GGA-PBEsol predicts that a neutral Co-on-Ir antisite defect (CoIr) in CoIr4 (C2/m) (30-atom simulation cell) (remark: doubtful: it relaxed to a cell whose proportions differ from the given one's by over 8%) has a density of states within about 0.4 eV of the Fermi energy of 1.166 states/eV per atom, a spin polarization P close to the Fermi level of -2.07 %, a total magnetic moment per cell of 8.886 Bohr magnetons and a largest local spin magnetic moment μ_spin of 1.183 Bohr magnetons.